First-principles data

When an Y-for-Ga substitution in gallium mononitride (charge q = 0, n_def = 1×10²⁰ cm⁻³) is calculated with r2SCAN + T-matrix and Boltzmann transport (remark: this method missed its lab check), the mean phonon-defect scattering rate τ⁻¹ at 1 THz from the force-constant perturbation V_K alone is 0.18 ns⁻¹, the mean phonon-defect scattering rate τ⁻¹ at 1.5 THz from the force-constant perturbation V_K alone is 0.99 ns⁻¹, the mean phonon-defect scattering rate τ⁻¹ at 2 THz from the force-constant perturbation V_K alone is 3.8 ns⁻¹, the mean phonon-defect scattering rate τ⁻¹ at 3 THz from the force-constant perturbation V_K alone is 49 ns⁻¹, the mean phonon-defect scattering rate τ⁻¹ at 4 THz from the force-constant perturbation V_K alone is 87 ns⁻¹ and the mean phonon-defect scattering rate τ⁻¹ at 6 THz from the force-constant perturbation V_K alone is 22 ns⁻¹.
When the reaction Si-H* + B2H6 → Si-B2H5* + H2 on Si(100)-(2×1), with one H on each dimer atom (1.18 nm² cell) is calculated with optB88-vdW//r2SCAN+rVV10 (remark: not checked against measurements; other bonds change too), the ΔE_r for non-interacting reactants going to non-interacting products is -0.12 eV.
We ran harmonic transition-state theory on RPBE//rev-vdW-DF2 on bromine transfer from adsorbed SiBr2I2 to the Si-terminated TiSi(210) surface (b < c < a setting) to form adsorbed SiBrI2 (remark: an earlier saddle may be higher; it probably has a faster way to split; the saddle is mainly another motion than the bond's breaking) and found that its log10 of the reverse rate coefficient in s⁻¹ per surface site at 300 °C, for unit coverages of the reacting species is 3.0 and its reactive sticking coefficient at 300 °C (log10) is -0.7.
We ran HSE06 on r2SCAN geometries on an O atom (bonded to 3 In and 1 Zn; 2.71 Å from the defect) at an O vacancy (charge 0; the missing O was bonded to 2 In and 2 Zn; nearest metals In at 1.8 Å, In at 2.2 Å, Zn at 2.5 Å and Zn at 2.6 Å) in amorphous InGaZnO4 of low density (5.24 g/cm³) (remark: such values missed their lab check; a learned potential made the glass) and found that its ¹⁷O C_Q is -1.75 MHz.